We ran r2SCAN+rVV10 on GaAl5P4As2 (Cm) (-2% biaxial strain in the (001) plane) and found that its theoretical band gap Eg is 1.71 eV.

We ran HSE06+D3(BJ) on ZrSnSe2Te2 (P-3m1) (on the lattice of ZrPtSe2Te2) and found that its theoretical band gap Eg is 0.00 eV.

We ran HSE06 on Pb3CdSeTe3 (Cm) and found that its theoretical band gap Eg is 1.00 eV.

We ran r²SCAN on CuPtF6 (P-31c) and found that its theoretical band gap Eg is 0.00 eV.

We ran HISS on ordered GaAs0.5Sb0.5 (P3m1) (on the lattice of Ga2PSb) and found that its theoretical band gap Eg is 0.51 eV. Experiment gives unstrained GaAs0.5Sb0.5 (alloy, F-43m) a band gap of 0.81 eV.

When ZrTe (I41md) is calculated with r²SCAN, the theoretical band gap Eg is 0.00 eV.

When TiAg (Imma) is calculated with HSE12s, the theoretical band gap Eg is 0.00 eV.

When LaCoBi2 (P4/nmm) is calculated with mBEEF, the theoretical band gap Eg is 0.00 eV.